Simulation summary

According to r²SCAN, tetragonal Pd<sub>3</sub>MnTi<sub>4</sub> (space group P4/mmm, tetragonal) has an average volume per atom of 15 Å³/atom.